Simulation summary

At the binary-encounter-Bethe (BEB) theory on Hartree-Fock orbitals with an ωB97M-V threshold level, gaseous YMeCl2 (name: dichloro(methyl)yttrium) (remark: not checked against measurements; Hartree-Fock's electronic state may differ from DFT's) shows a total electron-impact ionization cross section at 10 eV of 0.0605 Å², a total electron-impact ionization cross section at 12 eV of 0.376 Å², a total electron-impact ionization cross section at 15 eV of 2.19 Å², a total electron-impact ionization cross section at 20 eV of 5.70 Å², a total electron-impact ionization cross section at 30 eV of 9.87 Å² and a total electron-impact ionization cross section at 50 eV of 13.1 Å².
According to r2SCAN + transition-state theory, interstitial H in amorphous In-Ga-Zn oxide (In:Ga:Zn = 1:2:1) (171-atom sample no. 1) (remark: a learned potential made the glass; not checked against measurements) has an isotope ratio of diffusion coefficients DH/DD at T = 100 °C of 2.3, an isotope ratio of diffusion coefficients DH/DD at T = 200 °C of 2.0, an isotope ratio of diffusion coefficients DH/DD at T = 300 °C of 1.9 and an isotope ratio of diffusion coefficients DH/DD at T = 400 °C of 1.8.
At the HSE06 level, wurtzite AlN with 33.3% Ga on the cation sublattice (no applied stress, one SQS realization with cell contents Al32Ga16N48) shows a κ⊥ (static, perpendicular to c, fixed strain) of 8.22 and an εzz (static, z ∥ c) at constant strain of 9.44.
At the PBEsol level, Ca randomly substituted for Al in Al4Ca [#139] (8% of Al sites, equivalent to 6.0 per 100 total lattice sites) (remark: the lattice partly rebuilt itself on relaxing) shows a root-mean-square displacement of atoms from their ideal lattice positions of 0.58 Å and a largest principal strain against the perfect crystal at equal volume (in any cell, uncertain by up to 2 points) of 2.9 %.
According to B2GP-PLYP-D3(BJ)//ωB97X-D3(BJ), gaseous InCl(PH3) (name: chloro(phosphine)indium) (remark: not checked against measurements) has a vertical IE of 8.91 eV, an adiabatic IE of 8.29 eV, a vertical electron affinity EA_v of 0.21 eV, an EA (adiabatic) of 0.33 eV and a first VDE of the corresponding monoanion of 0.42 eV.
At the ωB97X-D3(BJ) level, gaseous AsClBr2⁺ (doublet, cation of: dibromochloroarsine) shows a zero-point energy of 0.096 eV.
At the PBEsol level, MoCoB [#62] (r²SCAN geometry, b < a < c setting) shows a ⟨vF⟩ of 2.51 ×10⁵ m/s.
At the r2SCAN+rVV10 on r2SCAN geometries level, a single Mg impurity in porous organosilicate glass (SiCOH) with methyl groups numbering two-thirds of the Si atoms (cell average, taking the minimum-energy configuration from each cell) (remark: not checked against measurements; the glass is a bond-switching model) shows a transition level ε(2+/0) measured from the VBM of 3.29 eV.
At the optB88-vdW//rev-vdW-DF2 level, the HCN(a) → CH(a) + N(a) step on the C49-TiSi2(021) slab terminated by Si (bulk cell with a < c < b) (remark: not checked against measurements) shows a ΔE of reaction with adsorbates at infinite separation of -1.13 eV.
According to HSE06-D3(BJ)//r2SCAN+rVV10, the etch step (*N)SiF3 + HF(g) + H2O(g) → *NH + H2O(g) + SiF4(g) (HF breaking the last Si-N back bond, with H2O as the proton's relay; once the site has reacted with 2 HF; the site also has a dative bond to *NH2) on amorphous Si3N4 functionalized with NH2 (4.3/nm²) and NH (4.3/nm²) (attack on the 1.72 Å bond of Si, initially 1.61, 1.61 and 1.63 Å from its three F neighbours and 1.72 and 2.15 Å from its two N neighbours, 1.16 nm² slab cell) (remark: not checked against measurements; its edge-sharing tetrahedra may be unusually reactive; one patch of a glass that a learned potential made; one site of one small amorphous model; the surface is metastable, as it has a lower form) has an energy of reaction for infinitely separated reactants and products of -0.34 eV, a reaction energy from separated reactants to adsorbed products of -1.72 eV and a desorption energy E_des of both gas-phase products of 1.39 eV.
At the HSE06 ΔSCF on r2SCAN+rVV10 geometries level, a Hf atom (in C3H9HfNO; bonded to N and O, and to 3 O of the surface) of the adsorbed product of the step (O)2Hf(NEtMe)2* + H2O → (O)2Hf(NEtMe)(OH)* + HNEtMe (earlier: Hf(NEtMe)4 binds at O-H and loses NEtMe as HNEtMe, then the grafted group loses NEtMe as HNEtMe to another O-H) on hydroxylated (-111) face of monoclinic-phase HfO2 bearing 2.3 terminal and 2.3 bridging OH groups per square nanometer (surface concentration Γ = 0.76 nm⁻²) (remark: its lab check passed, but had no case like this; the product may have lower forms; less sure for a transition metal in a compound) shows a Hf 4f7/2 relative binding energy (substrate line set to zero) of -0.51 eV.
At the transition-state theory on r2SCAN+rVV10 level, the reaction HfCl4 → HfCl3* + Cl* at a full inhibitor layer of trichloro(propyl)silane (bound by Si(nPr)Cl3 → SiC3H7* + 3 Cl*; 1.3 per nm²), less one molecule per cell, on W(110) (clean surface) (10 Pa gas pressure, 1.48 nm² cell) (remark: not checked against measurements; the product can fall back, so it assumes a further step that takes 1 s; with estimated vibrations) shows a lg(r_net / s⁻¹) per site, competing pathways excluded, T = 150 °C of 0.2, a lg(r_net / s⁻¹) per site, competing pathways excluded, T = 250 °C of 0.2 and a lg(r_net / s⁻¹) per site, competing pathways excluded, T = 350 °C of 0.3.